Calculated properties

harmonic transition-state theory on rev-vdW-DF2 predicts that H2_ad → 2 H_ad on Mo(110) with a preadsorbed Cl layer of 8.9 atoms nm⁻² (in-plane cell area 1.12 nm²) (remark: this method missed its lab check on clean surfaces' barriers) has a log₁₀ of the forward rate constant k_f (s⁻¹) at 200 °C of 3.5, a log₁₀ of the forward rate constant k_f (s⁻¹) at 300 °C of 4.4, a log₁₀ of the forward rate constant k_f (s⁻¹) at 400 °C of 5.1 and a log10 of the probability of reaction per impinging gas molecule at 300 °C, provided the layer does not block it of -6.7.

RPBE gives Cu-site Pd (Pd_{Cu}) in θ-Al2Cu (remark: not checked against measurements) an Ω_rel of 4.6 Å3, a formation energy sensitivity to equibiaxial tensile strain in the (001) plane, ∂E_form/∂ε of -23 meV/% and a strain derivative of the defect formation energy under uniaxial tension along [100] of -7 meV/%.

r2SCAN meta-GGA predicts that interstitial N in monoclinic ZrO2 [P21/c] (remark: the spin is unsure; a lower state may be missing) has a m_loc(N), q = 0, PAW-sphere projection of 0.49 μB.

ωB97M-V//r2SCAN+rVV10 gives the ligand transfer Cl* + Hacac → acac* + HCl, which hands acac to a top Cu atom (originally bonded to 3 Cl) on CuCl(110) facet (surface area of 1.60 nm² per cell) (remark: not checked against measurements; the product has a lower form; the whole slab distorted, so it may not be the real surface) a reaction energy at infinite separation of both reactants and products of 1.51 eV and a desorption energy (E_des) of the gas-phase product of 0.33 eV.